Calculated properties

1. low quartz (silicon(IV) oxide), sulfur atom occupying an oxygen lattice site adjacent to sodium in an interstitial position, charge 0, spin 1/2, about C1 symmetry, nucleus: O with 2 Si at 1.59 to 1.73 Å and 1 Na at 2.48 Å, 1.73 Å from the atom with the most spin: HSE06 smallest-magnitude principal value of the ¹⁷O hyperfine tensor -95.3 MHz, intermediate-magnitude principal value of the ¹⁷O hyperfine tensor -97.1 MHz, oxygen-17 hyperfine interaction tensor eigenvalue farthest from zero -150 MHz, core-polarization contribution to the ¹⁷O isotropic hyperfine coupling constant 12.6 MHz
2. monoclinic zirconium(IV) oxide, nitrogen atom occupying an oxygen lattice site adjacent to an yttrium atom occupying a zirconium lattice site, charge +1, spin 1/2, on the O site with 3 Zr at a mean 2.09 Å, about C1 symmetry, nucleus: O with 3 Zr at 2.08 to 2.17 Å, 2.63 Å from the atom with the most spin: HSE06 smallest-magnitude principal value of the ¹⁷O hyperfine tensor 0.01 MHz, intermediate-magnitude principal value of the ¹⁷O hyperfine tensor -0.39 MHz, oxygen-17 hyperfine interaction tensor eigenvalue farthest from zero -14.5 MHz, core-polarization contribution to the ¹⁷O isotropic hyperfine coupling constant 3.81 MHz